Computed values

- decomposition of surface-bound N₂H₄ to surface-bound NH₂NH and H on Rh(111) with 6.0 coadsorbed Cl atoms per nm², lateral cell area: 1.01 nm²: optB88-vdW//rev-vdW-DF2 (remark: the same calculation in rev-vdW-DF2 missed its lab check on clean surfaces' barriers) intrinsic activation energy of the surface step, from the adsorbed reactant 1.29 eV, activation energy of the reverse reaction from the separately adsorbed products 0.95 eV, transition-state destabilisation relative to the clean surface, both energies referenced to the gas (positive = less stable) 0.12 eV
- interstitial F in amorphous In-Ga oxide (In:Ga = 1:1), charge -1, as a fluoride ion, with F bonded to In at 2.22 Å, In at 2.35 Å, In at 2.53 Å: r2SCAN (remark: a learned potential made the glass) highest harmonic frequency from a partial Hessian of the defect atoms only 336 1/cm, Bader charge of that F -0.81 e
- gamma-InSe (space group R3m), interstitial Cl: r²SCAN+rVV10 with HSE06 band edges (remark: a lower state may be missing) highest thermodynamically stable charge state 1 e, lower limit of the stable charge states -1 e
- Si-terminated (112) slab of tetragonal MoSi₂ with Zr substituted at one Si site 2.5 Å below the surface: rev-vdW-DF2 height of the zirconium atom over the uppermost atoms of the pristine surface -2.38 Å, off-site displacement of Zr 0.18 Å, nearest Zr–Si separation 2.65 Å, nearest Zr–Mo separation 2.71 Å, Bader charge on Zr 1.24 e, largest atomic displacement in the host lattice 0.44 Å